First-principles data

When an iron-on-titanium substitution (Fe_Ti) in anatase (TiO2) (charge -1, spin 5/2, about D2d symmetry, nucleus: Ti with 6 O at 1.87 to 1.99 Å, 3.75 Å from the atom with the most spin, mean of 4 alike) is calculated with DD-PBE0 on HSE06 geometries (remark: hardly checked against measurements for such a metal), the isotropic ⁴⁷Ti hyperfine coupling a is -0.63 MHz and the axial ⁴⁷Ti hyperfine coupling b (A∥ = a + 2b) is -0.20 MHz.